Computed values

Crystal; Symmetry; Case; Method; Remark; Hole mass (harmonic mean over directions) [m_e]
SrH4O3; Pmc21; -1.6% biaxial strain in the (100) plane; optB88-vdW; doubtful; 2.696